DFT results

Task: estimate the LDA result for TiSiO4 (space group F-43m).
Answer: ΔE_f -3.18 eV per atom

Task: estimate the PBE result for SnGeSi6 (space group P1) (P1 order with 56% unlike pairs).
Answer: ΔE vs. Cm order 1.446 meV per atom

Q: What does CHGNet 0.3.0 (machine-learned potential) give for ordered Hg0.5Zn0.5S (space group R3m) (-0.8% (11-20) biaxial strain)?
A: The average volume per atom is 23.3 Å^3/atom.

Q: What does r2SCAN give for LiTaNCl (space group P-6m2) (remark: doubtful: it includes the strain energy of another functional's geometry)?
A: The ΔE_f is -0.85 eV per atom.

Task: estimate the PBE+D3(BJ) result for ZrSSe (space group P3m1).
Answer: average volume per atom 23.3 Å^3/atom

Task: estimate the r2SCAN+rVV10 result for Hf2ZrTiS8 (space group P2/m).
Answer: bulk modulus B_0 39 GPa

Q: What does PBE give for ordered Mg0.5Zn0.5O (space group P3m1) (+1.2% (0001) biaxial strain) (remark: without LO-TO splitting)?
A: The highest Γ-point phonon frequency is 507 cm-1.

Task: estimate the EAM (force field) result for NiCu4Al2 (space group R3m) (remark: doubtful: it relaxed to a cell whose proportions differ from the given one's by over 8%).
Answer: bulk modulus B_0 79 GPa

Q: What does PBEsol give for TiN (space group I4/mmm) (under 10 GPa pressure) (remark: doubtful)?
A: The DOS near E_F (about ±0.4 eV) is 0.381 states/eV per atom.

Q: What does PBE+D3(BJ) give for NbSnSe2Te2 (space group P2/m)?
A: The theoretical bandgap is 0.00 eV.

Q: What does HSEsol give for Na3GdBr6 (space group R3) (uniaxial strain ε = +1.5% along [0001])?
A: The theoretical bandgap is 5.43 eV.

Q: What does GFN1-xTB (tight binding) give for HfZrTi2S8 (space group Pm) (-1.2% (001) biaxial strain) (remark: doubtful: it relaxed to a cell whose proportions differ from the given one's by over 8%)?
A: The average volume per atom is 18.4 Å^3/atom.